Simulation summary

Within PBE0-D3(BJ), the gas-phase reaction AlMe2Cl(OH2) → AlMe2Cl + H2O (remark: this method missed its lab check) is found to have a bond dissociation enthalpy at 298 K of 80.2 kJ/mol and a reaction entropy at 298 K and 1 bar of 136 J/(mol K).